Computed values

r²SCAN+rVV10 gives amorphous 70Ta₂O₅·30La₂O₃ (remark: a learned potential made the glass) a density of 7.524 g/cm^3, a Young's modulus (Y) of 93.8 GPa, a ⟨CN_cation⟩ of 6.32, a mean nearest-neighbour bond distance of 2.167 angstrom and a formation energy of -3.29 eV per atom.

r²SCAN+rVV10 predicts that amorphous 66SiO₂·34BaO (remark: a learned potential made the glass) has a density of 3.670 g/cm^3, a Young's modulus (Y) of 56.1 GPa, a ⟨CN_cation⟩ of 5.22, a mean nearest-neighbour bond distance of 2.206 angstrom and a formation energy of -3.14 eV per atom.

r²SCAN+rVV10 predicts that a-Si₀.₉₂B₀.₀₈O₀.₆₀₃N₀.₉₀₅ (remark: a learned potential made the glass) has a density of 2.737 g/cm^3, a Young's modulus (Y) of 170 GPa, a ⟨CN_cation⟩ of 3.89, a mean nearest-neighbour bond distance of 1.688 angstrom and a formation energy of -1.69 eV per atom.

r²SCAN+rVV10 predicts that amorphous 51.5Al₂O₃·28.8ZrO₂·19.7SiO₂ (remark: a learned potential made the glass) has a density of 3.491 g/cm^3, a Young's modulus (Y) of 130 GPa, a ⟨CN_cation⟩ of 4.75, a mean nearest-neighbour bond distance of 1.861 angstrom and a formation energy of -3.26 eV per atom.

r²SCAN+rVV10 predicts that a-SiO₀.₄₉₄N₁.₀₀₄ (remark: a learned potential made the glass) has a density of 2.831 g/cm^3, a Young's modulus (Y) of 194 GPa, a ⟨CN_cation⟩ of 3.99, a mean nearest-neighbour bond distance of 1.712 angstrom and a formation energy of -1.59 eV per atom.

a learned potential predicts that amorphous 65MgO·35SiO₂ has a density of 2.784 g/cm^3, an atomic number density of 83.43 atoms/nm³ and a ⟨CN_cation⟩ of 4.575.

r²SCAN+rVV10 predicts that amorphous 55ZrO₂·25TiO₂·20HfO₂ (remark: a learned potential made the glass) has a density of 5.955 g/cm^3, a Young's modulus (Y) of 137 GPa, a ⟨CN_cation⟩ of 6.33, a mean nearest-neighbour bond distance of 2.086 angstrom and a formation energy of -3.59 eV per atom.

r²SCAN+rVV10 predicts that a-Si₀.₆₃B₀.₃₇O₀.₆₉₁N₀.₇₄₉ (remark: a learned potential made the glass) has a density of 2.433 g/cm^3, a Young's modulus (Y) of 124 GPa, a ⟨CN_cation⟩ of 3.60, a mean nearest-neighbour bond distance of 1.612 angstrom and a formation energy of -1.77 eV per atom.

r²SCAN+rVV10 gives amorphous 68.1Al₂O₃·31.9SrO (remark: a learned potential made the glass) a density of 3.287 g/cm^3, a Young's modulus (Y) of 108 GPa, a ⟨CN_cation⟩ of 4.81, a mean nearest-neighbour bond distance of 2.022 angstrom and a formation energy of -3.25 eV per atom.

r2SCAN meta-GGA gives amorphous W62N38 (remark: a learned potential made the glass) a density of 15.34 g/cm^3, a mean number of nearest neighbours of 8.94, a mean nearest-neighbour bond distance of 2.586 angstrom and a formation energy of 0.0211 eV per atom.

r²SCAN+rVV10 predicts that a-Ge₁₇Te₁₁Se₇₂ (remark: a learned potential made the glass) has a density of 4.361 g/cm^3, a Young's modulus (Y) of 14.8 GPa, a mean number of nearest neighbours of 2.35, a mean nearest-neighbour bond distance of 2.412 angstrom and a formation energy of -0.0648 eV per atom.

r2SCAN meta-GGA predicts that Fe₅₂Co₂₄Zr₁₉B₅ amorphous alloy (remark: a learned potential made the glass) has a density of 7.565 g/cm^3, a mean number of nearest neighbours of 12.2, a mean nearest-neighbour bond distance of 2.662 angstrom and a formation energy of 0.00783 eV per atom.

r²SCAN+rVV10 predicts that a-Ge₅Si₂₈Se₆₇ (remark: a learned potential made the glass) has a density of 3.384 g/cm^3, a Young's modulus (Y) of 12.8 GPa, a mean number of nearest neighbours of 2.66, a mean nearest-neighbour bond distance of 2.305 angstrom and a formation energy of -0.360 eV per atom.

r²SCAN+rVV10 gives amorphous Zr54La31Hf15 oxide (remark: a learned potential made the glass) a density of 6.271 g/cm^3, a Young's modulus (Y) of 115 GPa, a ⟨CN_cation⟩ of 6.54, a mean nearest-neighbour bond distance of 2.250 angstrom and a formation energy of -3.72 eV per atom.

r²SCAN+rVV10 gives amorphous 34.6SnO₂·33.5SiO₂·11.7In₂O₃·20.1ZnO (remark: a learned potential made the glass) a density of 5.161 g/cm^3, a Young's modulus (Y) of 105 GPa, a ⟨CN_cation⟩ of 4.99, a mean nearest-neighbour bond distance of 1.972 angstrom and a formation energy of -2.12 eV per atom.

r²SCAN+rVV10 predicts that amorphous 78.6La₂O₃·21.4HfO₂ (remark: a learned potential made the glass) has a density of 6.600 g/cm^3, a Young's modulus (Y) of 87.4 GPa, a ⟨CN_cation⟩ of 6.47, a mean nearest-neighbour bond distance of 2.422 angstrom and a formation energy of -3.68 eV per atom.

r²SCAN+rVV10 predicts that a-Ge₂₈Si₁₄Sb₂₆Te₃₂ (remark: a learned potential made the glass) has a density of 5.324 g/cm^3, a Young's modulus (Y) of 34.8 GPa, a mean number of nearest neighbours of 3.15 and a formation energy of 0.0970 eV per atom.

r²SCAN+rVV10 gives amorphous Hf50Y25Al17Si8 oxide (remark: a learned potential made the glass) a density of 6.956 g/cm^3, a Young's modulus (Y) of 134 GPa, a ⟨CN_cation⟩ of 5.89, a mean nearest-neighbour bond distance of 2.097 angstrom and a formation energy of -3.63 eV per atom.

r²SCAN+rVV10 predicts that a-As₃₅Te₅₃S₁₂ (remark: a learned potential made the glass) has a density of 5.071 g/cm^3, a Young's modulus (Y) of 18.2 GPa, a mean number of nearest neighbours of 2.41, a mean nearest-neighbour bond distance of 2.605 angstrom and a formation energy of 0.0852 eV per atom.

r²SCAN+rVV10 gives amorphous 60.8TiO₂·25.8HfO₂·10.3ZrO₂·3.1Al₂O₃ (remark: a learned potential made the glass) a density of 5.653 g/cm^3, a Young's modulus (Y) of 134 GPa, a ⟨CN_cation⟩ of 5.99, a mean nearest-neighbour bond distance of 2.005 angstrom and a formation energy of -3.43 eV per atom.

r²SCAN+rVV10 gives a-Ge₁₈Sb₃₁Se₁₀S₄₁ (remark: a learned potential made the glass) a density of 4.254 g/cm^3, a Young's modulus (Y) of 22.9 GPa, a mean number of nearest neighbours of 2.70, a mean nearest-neighbour bond distance of 2.485 angstrom and a formation energy of -0.160 eV per atom.

r²SCAN+rVV10 predicts that amorphous 58.1SnO₂·30.2SiO₂·11.7In₂O₃ (remark: a learned potential made the glass) has a density of 5.562 g/cm^3, a Young's modulus (Y) of 109 GPa, a ⟨CN_cation⟩ of 5.31, a mean nearest-neighbour bond distance of 1.996 angstrom and a formation energy of -2.06 eV per atom.

r²SCAN+rVV10 gives amorphous Si78Al22 oxynitride with 64% N (remark: a learned potential made the glass) a density of 2.891 g/cm^3, a Young's modulus (Y) of 189 GPa, a ⟨CN_cation⟩ of 4.06, a mean nearest-neighbour bond distance of 1.744 angstrom and a formation energy of -1.72 eV per atom.

r²SCAN+rVV10 predicts that a-Si₀.₆₇Al₀.₃₃O₀.₉₃₇N₀.₅₉₉ (remark: a learned potential made the glass) has a density of 2.864 g/cm^3, a Young's modulus (Y) of 160 GPa, a ⟨CN_cation⟩ of 4.11, a mean nearest-neighbour bond distance of 1.737 angstrom and a formation energy of -2.22 eV per atom.